Simulation summary

PBEsol gives Ga₄PSb₃ (P4̄m2) (on the lattice of In4PSb3) an average nearest-neighbor distance ⟨d_NN⟩ of 2.734 angstrom and an average nearest-neighbor distance at the 4-coordinate Ga site of 2.757 angstrom.
PBEsol gives SnGeSi₁₂ (R3m) (+1.5% biaxial strain in the (0001) plane, other dimensions held) an average nearest-neighbor distance ⟨d_NN⟩ of 2.383 angstrom, a shortest bond length from Sn to its first coordination sphere of 2.515 angstrom and a longest Sn bond length in the first coordination shell of 2.601 angstrom.
PBE predicts that CsNiCl3-type caesium cadmium bromide (+2% uniaxial strain along [11-20], other dimensions held) has an average nearest-neighbor distance ⟨d_NN⟩ of 3.046 angstrom, a shortest bond length from Cd to its first coordination sphere of 2.814 angstrom and a longest Cd bond length in the first coordination shell of 2.822 angstrom.
PBEsol gives Ni₂LaBaS₆ (Fm3̄m) (on the lattice of CaLaNi2S6) an average nearest-neighbor distance ⟨d_NN⟩ of 2.422 angstrom and an average nearest-neighbor distance at the 12-coordinate Ba site of 3.164 angstrom.
PBEsol gives NaLaTi2O6 (P4/mmm) (+2.4% uniaxial strain along [010], other dimensions held) an average nearest-neighbor distance ⟨d_NN⟩ of 2.056 angstrom, a shortest bond length from La to its first coordination sphere of 2.622 angstrom and a longest La bond length in the first coordination shell of 2.815 angstrom.
PBEsol predicts that Hg₂SSe (R3m) (remark: doubtful) has an average nearest-neighbor distance ⟨d_NN⟩ of 2.575 angstrom and a unit-cell parameter c of 20.88 angstrom.
PBEsol gives LuRuB (P-62m) (+2% biaxial strain in the (0001) plane, other dimensions held) an average nearest-neighbor distance ⟨d_NN⟩ of 2.485 angstrom, a shortest bond length from Ru to its first coordination sphere of 2.325 angstrom and a longest Ru bond length in the first coordination shell of 2.922 angstrom.
PBEsol gives Cd₄As₂S (P3m1) (-3% biaxial strain in the (0001) plane, other dimensions held) an average nearest-neighbor distance ⟨d_NN⟩ of 2.483 angstrom, a shortest bond length from As to its first coordination sphere of 2.445 angstrom and a longest As bond length in the first coordination shell of 2.849 angstrom.